Task: estimate the ωB97M-V//ωB97X-D3(BJ) result for gaseous ZnMe(SiMe3) (name: methyl(trimethylsilyl)zinc).
Answer: change in the cation's energy on relaxing from the neutral's geometry -0.55 eV

Q: What does ωB97M-V//ωB97X-D3(BJ) give for gaseous PI3 (name: phosphorus triiodide)?
A: The change in the cation's energy on relaxing from the neutral's geometry is -0.41 eV and the change in the anion's energy on relaxing from the neutral's geometry is -0.86 eV.

Q: What does ωB97M-V//ωB97X-D3(BJ) give for gaseous SnHBr3 (name: tribromohydridotin)?
A: The change in the cation's energy on relaxing from the neutral's geometry is -0.81 eV and the change in the anion's energy on relaxing from the neutral's geometry is -1.28 eV.

Task: estimate the ωB97M-V//ωB97X-D3(BJ) result for gaseous OAc (name: the neutral radical of the acetato ligand).
Answer: change in the cation's energy on relaxing from the neutral's geometry (the cation is rearranged) -3.64 eV and change in the anion's energy on relaxing from the neutral's geometry -0.69 eV